DFT results

Q: What does r2SCAN give for the nickel interstitial in ZB gallium(III) arsenide (charge 0, atom: As with 1 Ni at 2.39 Å and 4 Ga at 2.44 to 2.52 Å, 2.4 Å from the defect)?
A: The net Bader charge on As in the ground state is -0.67 e and the Bader charge difference Δq of As (defective minus pristine crystal) is 0.00 e.